DFT results

| formula | system | functional | remark | diffusion barrier of the Bi_CuV_Cu pair along [-101] [eV] | diffusion barrier of the Bi_CuV_Cu pair along [1-21] [eV] |
|---|---|---|---|---|---|
| Bi diffusion along the coincidence interface of Cu(111) with N-terminated WC-type TaN(0001) | matched at 4:3 surface cells, rotated by 30°, TaN strained by -0.6% and -0.6% | RPBE | the same calculation in r2SCAN missed its lab check; an idealized interface | 1.14 | 1.14 |